Simulation summary

- MnZnAg2O4 [No. 10]: r2SCAN+U total magnetic moment per atom 0.00 μ_B/atom
- Co3O5B ludwigite: r2SCAN+U total magnetic moment per atom 0.33 μ_B/atom
- GaGe2Sb [No. 122]: r2SCAN total magnetic moment per atom 0.00 μ_B/atom
- Mn2Gd2Si2C [No. 12]: r2SCAN (remark: the magnetic order is undecided) total magnetic moment per atom 2.01 μ_B/atom